formula	space group	system	method	remark	result
Cr2Fe3Ge2	R3m	-	r2SCAN + SOC	-	magnetocrystalline anisotropy constant -0.029 MJ/m³; magnetocrystalline anisotropy energy -0.0034 meV per magnetic atom
AuCsI₆	P1̄, triclinic	Mössbauer hyperfine parameters of 197Au	r2SCAN+rVV10	-	gold quadrupole splitting Δ 1.42 mm/s; principal EFG component V_zz at the Au site 12.6 ×10²¹ V/m²; Au-site field-gradient asymmetry parameter 0.60
PtRuMg₄Si₂	P6̄m2, hexagonal	-	DFT (r2SCAN)	-	principal EFG component V_zz at the Pt site 12.4 ×10²¹ V/m²; Pt-site field-gradient asymmetry parameter 0.00
Ga₄Y₂Sr₆O₁₅	C2, monoclinic	Eu_Y center, growth conditions giving the lowest defect formation energy	r2SCAN with HSE06 band edges	-	charge-state 0 formation energy (E_F at the VB maximum) 0.11 eV
BaCa2Si3O9	P-1	Co on Ca's site, site 2i at 0.27 0.22 0.49	r2SCAN with HSE06 band edges	-	(+/2+) double donor level above the valence band 0.18 eV
Ga₂Cr₃MoC₂	P3m1, trigonal	-	DFT (r2SCAN)	-	Curie temperature T_C 427 K; Curie-Weiss temperature θ_CW -28 K; spin-wave stiffness 440 meV Å²; exchange stiffness 3.0 pJ/m
MgIn2SnAs4	I-42m	-	r2SCAN+rVV10	-	one-dimensional rms displacement of Mg atoms at 0 K 0.061 Å; one-dimensional rms displacement of In atoms at 0 K 0.042 Å; one-dimensional rms displacement of Sn atoms at 0 K 0.039 Å; one-dimensional rms displacement of As atoms at 0 K 0.044 Å
non-crystalline InGaZnO (atomic ratio In:Ga:Zn:O = 14.3:14.3:14.3:57.1)	-	Nb<sub>Zn</sub>	hybrid DFT (HSE06)	this method failed its lab check; a learned potential made the glass; only 2 of 6 sites gave a value	standard deviation of the (+3/+2) charge transition level above the VBM across sites 0.29 eV; standard deviation of the (+2/+1) charge transition level above the VBM across sites 0.52 eV
GeTe₂O₆	P2₁/c, monoclinic	Geᵢ center	r2SCAN with HSE06 band edges	further charges may be stable	zero-phonon transition energy for electron capture by the q = +2 defect 2.70 eV; E_rel (e⁻ capture at q = +2) 1.39 eV; peak photon energy emitted if electron capture by the +2 charge state is radiative 1.31 eV; free-to-bound emission linewidth at 300 K (electron capture in charge state +2) 0.65 eV
AuBiSrTe₃	P2₁/m, monoclinic	Mössbauer hyperfine parameters of 197Au	r2SCAN+rVV10	-	gold quadrupole splitting Δ -0.57 mm/s; principal EFG component V_zz at the Au site -4.95 ×10²¹ V/m²; Au-site field-gradient asymmetry parameter 0.74
Ir₂CoCa₂	Immm, orthorhombic	-	r2SCAN + SOC	-	orbital moment per Co atom for M ∥ [1 0.09 0] 0.059 μB
Pd2Ag9Au	P-1	197Au Mössbauer spectrum	DFT (r2SCAN)	-	gold quadrupole splitting Δ -0.77 mm/s; principal EFG component V_zz at the Au site -7.17 ×10²¹ V/m²; Au-site field-gradient asymmetry parameter 0.20
anhydrite (CaSO₄)	-	at T = 600 K	DFT (r2SCAN)	-	κ_L along a in a single 100 nm grain 2.5 W/(m K); lattice thermal conductivity along the b axis within a single 100 nm grain 2.9 W/(m K); single-grain lattice thermal conductivity κ_l (c axis, 100 nm grain) 2.7 W/(m K)
YMn2Ga5	I4/mmm	-	r2SCAN + SOC	-	magnetocrystalline anisotropy constant -0.26 MJ/m³; magnetocrystalline anisotropy energy -0.11 meV per magnetic atom
CuRhO₂(101̄4) [R3̄m]/KO(010) [Cmce] interface	-	-	r2SCAN+rVV10	-	W_sep 0.60 J/m^2; interface dipole (ID) 3.32 eV
GaNaO₂	Pna2₁, orthorhombic	Gaᵢ center	r2SCAN with HSE06 band edges	further charges may be stable	ZPL (h⁺ capture at q = +1) 2.50 eV